DFT results

Task: estimate the SG4 result for YHfFe₂CGe₂ in Cm (at 5 gigapascals).
Answer: density of states within about 0.2 eV of the Fermi level 0.500 states/eV per atom

Q: What does rev-vdW-DF2 give for ordered Ta₀.₇₅Nb₀.₂₅Ru in I4/mmm (+1.6% [110] uniaxial strain)?
A: The density of states within about 0.2 eV of the Fermi level is 0.864 states/eV per atom.